Simulation summary

Within r2SCAN meta-GGA, Pt2PdTeSe5 in Cm (remark: doubtful: it relaxed to a cell whose proportions differ from the given one's by over 8%) is found to have an E_f of -0.39 eV per atom.

Within r2SCAN meta-GGA, AgCuGa4NiPt in Pmm2, no. 25 is found to have an E_f of -0.15 eV per atom.

Within PET-OMAD-S+D3(BJ) (machine-learned potential), Rb3NbSe3Te in Cmc21 (Cm order with 40% unlike pairs) is found to have an E_f of -0.95 eV per atom.

AlAu2CuTe4 in Aem2, no. 39 was studied in PET-OMat-S (machine-learned potential), where its E_f equals -0.18 eV per atom.

Within HSE06 hybrid DFT, FeNb8 in Fmmm, no. 69 is found to have an E_f of 0.15 eV per atom.

Ta2W3 in I4/mmm, no. 139 was studied in mBEEF, where its E_f equals -0.12 eV per atom.

Within PET-MAD-S 1.6 (machine-learned potential), Zr4InCdC2 in P-6m2 is found to have an E_f of -0.76 eV per atom.

Within r2SCAN meta-GGA, Tl2PdSe2 in Immm is found to have an E_f of -0.44 eV per atom.

Co4GaSc5 in P4/mmm, no. 123 was studied in r2SCAN meta-GGA (remark: doubtful: it includes the strain energy of another functional's geometry), where its E_f equals -0.40 eV per atom.

Within GGA-PBEsol, VW in Cmmm, no. 65 is found to have an E_f of -0.07 eV per atom.

Au12Sn3Sb in Fmm2 was studied in TM (remark: doubtful: it includes the strain energy of another functional's geometry), where its E_f equals -0.05 eV per atom.

As measured, U3O8 (Amm2) has a formation enthalpy of -854.4 kcal/mol (298 K, combustion calorimetry). Within SevenNet-0 (machine-learned potential), uranous-uranic oxide in P-62m, no. 189 is found to have an E_f of -3.26 eV per atom.